Calculated properties

With HSE06 hybrid DFT, we obtain for Hg₂ZnS₃ [Cmc2₁] (temperature: 300) a directionally averaged lattice thermal conductivity κL of the isotopically pure crystal at 300 K from the HSE06 phonon BTE of 1.44 W/m·K, a four-phonon scattering fraction for heat-carrying phonons at 300 K (BTE, HSE06) of 30.6 % and a Λ50 at 300 K (phonon BTE, HSE06) of 95.3 nm.

Calculations on AlSiTe [R-3m] with HSE06+D3 yield a directionally averaged lattice thermal conductivity κL of the isotopically pure crystal at 300 K from the HSE06 phonon BTE of 24.63 W/m·K.

Calculations on SrSi6N8 [Imm2] (temperature: 300, grain: 1) with HSE06 hybrid DFT yield a directionally averaged lattice thermal conductivity κL of the isotopically pure crystal at 300 K from the HSE06 phonon BTE of 14.09 W/m·K, a four-phonon scattering fraction for heat-carrying phonons at 300 K (BTE, HSE06) of 10.8 % and a Λ50 at 300 K (phonon BTE, HSE06) of 21.4 nm.

With HSE06+D3, we obtain for Ga₂AlTe₃ [C2/m] a directionally averaged lattice thermal conductivity κL of the isotopically pure crystal at 300 K from the HSE06 phonon BTE of 4.80 W/m·K.